DFT results

rev-vdW-DF2 run on reaction 4 IrAl(s) + Ir(acac)3(g) → 2 Al2O3(s) + 5 Ir(s) + 39/4 C(s) + 21/4 CH4(g), acac: acetylacetonate (remark: this method missed its lab check, putting depositions too far uphill) finished: electronic reaction energy = -17.81 eV, reaction free energy with each gas at 1 bar (200 °C) = -19.94 eV, reaction free energy with each gas at 1 bar (300 °C) = -20.29 eV, reaction free energy with each gas at 1 bar (400 °C) = -20.63 eV
PBEsol ΔSCF on r2SCAN+rVV10 geometries run on bare C54-TiSi2(001), C atom (in CO; bonded to O, and to 2 Si and Ti of the surface) of reacted CoCp(CO)2 (split into C5H5Co (on Si and Ti), CO (on Ti) and CO (on Si and Ti)), coverage 0.64 per nm² (remark: not checked against measurements; the thin slab distorts; the surface is metastable, as it has a lower form; other products may be lower) finished: core-level C 1s binding-energy shift (relative to C bonded to O and Co in gaseous CoCp(CO)2, after adding the adsorbate-free surface's work function) = -4.98 eV
LAK on r2SCAN geometries run on a-InGaO (In:Ga = 3:1), O atom (bonded to 2 In and 1 Ga; 3.17 Å from the defect) at interstitial H (charge -1; as H on metal; nearest metals In at 1.9 Å, In at 2.0 Å, In at 3.2 Å, In at 3.4 Å and In at 3.5 Å) (remark: such values missed their lab check; a learned potential made the glass; usually not the lowest form at this charge) finished: quadrupole coupling C_Q of ¹⁷O = 4.56 MHz
DFT-PBEsol run on Fe-doped wurtzite AlN with Fe on 4.17% of cation sites, zero stress, single Al₄₆Fe₂N₄₈ SQS, monodomain state (remark: not checked against measurements) finished: piezoelectric constant e33 = 1.55 C/m², piezoelectric constant e31 = -0.62 C/m², piezoelectric constant e15 = -0.32 C/m², piezoelectric constant e31,f of a clamped film = -1.11 C/m²
DFT-r2SCAN run on polar orthorhombic (Pca21) HfO₂ with Mg on 6.25% of the cation sites and compensating vacancies on 3.12% of the O sites, (111) thin film under +2% epitaxial strain, equal biaxial, one Hf₃₀Mg₂O₆₂ SQS supercell, single-domain, Cartesian 1 along the longest lattice vector of the polar cell, 3 along +P with fluorite as the zero of polarization (remark: not checked against measurements) finished: elastic constant C11 = 272 GPa, elastic constant C22 = 367 GPa, elastic constant C33 = 381 GPa, elastic constant C23 = 114 GPa, elastic constant C13 = 73 GPa, elastic constant C12 = 96 GPa
rev-vdW-DF2 run on bare Cu(111), ordered monolayer of the thiol C6H5F9S (R-SH → RS* + ½ H2, R = 1H,1H,2H,2H-perfluorohexyl), 2.6 molecules per nm², 1 per cell (remark: this kind of calculation missed its lab check; without the metal adatoms that real thiolates bind; such tilts were far too large) finished: tilt of the tails from the surface normal = 54 degrees
rev-vdW-DF2 run on reaction Mo(NH2)(Cp)* → Mo(NH2)* + (Cp)* on Mo/N-terminated β-Mo2N(001) (remark: this method puts whole depositions too far uphill) finished: reaction energy (each species adsorbed separately) = 0.82 eV
DFT-r2SCAN run on RuAl in Pm-3m, off-center H on Ru's site finished: relaxation volume (216-site supercell) = -0.5 Å³, distance from the defect atom to the nearest Ru atom = 1.64 Å, displacement of the H defect atom from the center of its site = 1.30 Å, Bader charge of the H defect atom = -0.46 e
DFT-PBEsol run on Si(100)-(2×1), with one NH2 and one H on each dimer, and every NH2 on the same side of the row, band of the rock of NH2 bonded to Si (3 modes per cell) at the reacting site before the step N-H* + SiMe3(NMe2) → N-SiMe3* + HNMe2, 1.2 nm² cell finished: harmonic wavenumber (intensity-weighted mean) = 828 cm-1
r2SCAN+rVV10 run on tricarbonyl(1,3-cyclohexadiene)ruthenium adsorbed on hydroxylated monoclinic HfO2(-111), with 2.3 terminal OH and 2.3 bridging OH per nm², coverage 0.76 per nm², intact (remark: not checked against measurements) finished: adsorption energy (negative if bound) = -1.07 eV
DD-PBE0 on HSE06 geometries run on Si₂N₂O in #36, pair made of a carbon atom occupying a nitrogen lattice site and a nitrogen vacancy, charge -1, spin 1/2, about C1 symmetry, nucleus: Si with 1 O at 1.66 Å, 1 N at 1.75 Å and 1 C at 1.76 Å, 2.99 Å from the atom with the most spin (remark: the isotropic part lacks core polarization) finished: isotropic ²⁹Si hyperfine coupling a = -261 MHz, axial ²⁹Si hyperfine coupling b (A∥ = a + 2b) = -17.3 MHz
HSE06-D3(BJ)//r2SCAN+rVV10 run on ZnO (bulk) in P63mc, etch reaction ZnO(s) + 2 CH3OH(g) → Zn(OCH3)2(g) + H2O(g) (remark: only r2SCAN+rVV10 has a lab check's verdict) finished: overall reaction energy per atom removed = 2.21 eV
PBE0-D3(BJ)//ωB97X-D3(BJ) run on cleavage of the InH–NH₃ bond in gas-phase InH(NH₃) (remark: not checked against measurements) finished: bond dissociation energy at 0 K = 0.39 eV
RPBE + dilute-defect thermodynamics run on LuSi in #63, antisite lutetium on the silicon sublattice (remark: not checked against measurements) finished: effective (Arrhenius) formation energy at 300 °C (stoichiometric crystal) = 4.31 eV, effective (Arrhenius) formation energy at 300 °C (0.2 at.% excess Lu) = 0.60 eV, effective (Arrhenius) formation energy at 300 °C (0.2 at.% excess Si) = 6.77 eV
PBEsol on rescaled r2SCAN geometries run on WSi₂ in #139, substrate-free layer, 0.91 nm thick, parallel to the (110) plane, thickness of 4 atomic planes (remark: not checked against measurements) finished: excess energy over the bulk crystal (0 K) = 0.466 eV/atom, excess energy per nominal surface area (0 K) = 2.53 J/m²
DFT-r2SCAN run on amorphous multicomponent oxide with In, Ga and Zn cations in a mole ratio of 1:1:2, Zn atom (neighbours O at 1.90, 1.92, 1.94 and 2.05 Å; nearest metal Zn at 3.01 Å; 5.85 Å from the defect) at interstitial H (charge 0; as H on metal; nearest metals Zn at 1.7 Å, In at 1.8 Å, Zn at 2.7 Å, Ga at 3.3 Å and In at 3.4 Å) (remark: a learned potential made the glass; the structure isn't a minimum in HSE06; the isotropic part lacks core polarization; this form is never the stable one in HSE06) finished: isotropic ⁶⁷Zn hyperfine coupling = -16.3 MHz, principal ⁶⁷Zn hyperfine value (smallest in size) = -9.7 MHz, principal ⁶⁷Zn hyperfine value (middle in size) = -17.3 MHz, principal ⁶⁷Zn hyperfine value (largest in size) = -22.0 MHz